First-principles data

Q: What does r2SCAN give for hexagonal Ba1 Mn1 S3 (P63/mmc, No. 194) (ferromagnetic)?
A: The net spin moment is 0.60 μ_B/atom.

Q: What does r2SCAN give for orthorhombic B4 Sc1 Ta1 (Pmmm, No. 47)?
A: The density of states within about 0.2 eV of the Fermi energy is 0.110 states/eV per atom.

Q: What does WC give for trigonal Mg1 Te3 Zn2 (P3m1, No. 156)?
A: The directional harmonic mean hole mass ⟨1/mh*⟩⁻¹ is 0.231 m_e.

Task: estimate the GW (G₀W₀@LDA) result for trigonal Ga1 N2 Sc1 (P3m1, No. 156).
Answer: calculated energy band gap 3.19 eV

Task: estimate the GLLB-SC result for tetragonal zircon bismuth vanadate (at 9 gigapascals).
Answer: calculated smallest valence-to-conduction band gap at the same k-point 3.168 eV

Task: estimate the PBEsol result for tetragonal Ba1 Cl1 F1 (P4/nmm, No. 129) (remark: without LO-TO splitting).
Answer: highest-frequency Γ mode without LO–TO splitting 283 cm^-1

Task: estimate the PBEsol result for Cu2CdSnO4 (P-3m1) (+1.5% biaxial strain in the (0001) plane, other dimensions held).
Answer: nearest-neighbor distance averaged over all atoms 1.909 Å, shortest O–X distance (X in the first shell) 1.758 Å and longest O–X distance (X = first-shell neighbor) 1.855 Å

Q: What does WC give for cubic Ag2 Co1 Ru1 (Fm-3m, No. 225)?
A: The calculated energy band gap is 0.00 eV.

Q: What does MACE-MPA-0 (machine-learned potential) give for GeTiCSn (P3m1) (remark: doubtful: it relaxed to a cell whose proportions differ from the given one's by over 8%)?
A: The bulk modulus is 75 GPa.

Task: estimate the r2SCAN+rVV10 result for tetragonal Ba1 O6 Pb1 Ti2 (P4/mmm, No. 123) (using the BaPbSn2O6 cell parameters).
Answer: calculated smallest valence-to-conduction band gap at the same k-point 2.083 eV

Task: estimate the PBEsol result for cubic H3 Mn1 Rb1 (Pm-3m, No. 221).
Answer: formation energy per atom 0.07 eV/atom

Task: estimate the PBEsol result for trigonal Cd3 Mg1 S2 Se2 (P3m1, No. 156).
Answer: bulk modulus 55 GPa

Q: What does PET-MAD-S 1.6 (machine-learned potential) give for orthorhombic Al3 As1 In3 P3 Sb2 (Aem2, No. 39)?
A: The average volume per atom is 25.9 Å³ per atom.

Task: estimate the PBE+D3(BJ) result for monoclinic Hf2 S8 Ti1 Zr1 (P2/m, No. 10).
Answer: average volume per atom 20.7 Å³ per atom

Task: estimate the GFN1-xTB (tight binding) result for Si7C4Ge3 (R3m) (-2.25% biaxial strain in the (0001) plane, other dimensions held).
Answer: density of states within about 0.4 eV of the Fermi energy 0.223 states/eV per atom

Task: estimate the PBE result for InGaAl2O6 (R3).
Answer: conduction-band effective mass 0.30 m_e